| Formula | Symmetry | System | Theory | Remark | Result |
|---|---|---|---|---|---|
| SrPtO3 | Cmcm | H_i^{0}, relative to the pure elements, supercell of 30 atoms | LAK | doubtful: it includes the strain energy of another functional's geometry | formation energy 0.83 eV |
| Zr6IrTe2 | P31m | - | DFT (r2SCAN) | - | lattice constant a 7.822 Å; lattice constant c 3.702 Å |
| TlHBr2 | - | (100)-oriented film, thickness t ≈ 7 Å (ordered-cell indices) | DFT (PBEsol) | - | lattice constant a 7.334 Å; lattice constant b 7.946 Å; height between the outermost atoms 6.409 Å |
| Nb2C | Pnma | Bi substituting for Nb (site 2 of 2), 1 in 16 | DFT (LDA) | - | density of states within about 0.4 eV of the Fermi level 0.470 states/eV per atom |
| SnGe6Si | Cm | neutral Ge vacancy (site 6 of 6), 32-atom cell | DFT (PBEsol) | - | density of states within about 0.4 eV of the Fermi level 0.160 states/eV per atom |
| Ti5Al2C3 MAX phase | - | - | SOGGA | - | density of states within about 0.4 eV of the Fermi level 0.351 states/eV per atom |
| (11-20)-oriented RbCaCO3F surface | P-6m2 | film 5.1 angstroms in thickness | hybrid DFT (HSE06) | - | ionization energy 6.59 eV |
| (100)-oriented Rb2MnHgCl6 surface | Fm-3m | film 10.8 angstroms in thickness | r2SCAN+rVV10 | not the ground state | largest spin moment on one atom 4.478 μB |
| ZrWMo2S8 | P3m1 | In_Mo (site 2 of 2), sublattice concentration 1/8 | DFT (r2SCAN) | - | density of states within about 0.4 eV of the Fermi level 0.236 states/eV per atom |
| Pd2Ag5 | C2/c | (001) surface, 7.3 Å film | DFT (r2SCAN) | doubtful | density of states within about 0.2 eV of the Fermi level 0.271 states/eV per atom |
| MgHgZnCdS4 | Cm | - | MS-B86bl | - | volume 23.8 Å³ per atom |
| (100)-oriented MgLu2Ge2 surface | P4/mbm | film 10.6 angstroms in thickness | DFT (PBEsol) | - | density of states within about 0.2 eV of the Fermi level 0.434 states/eV per atom |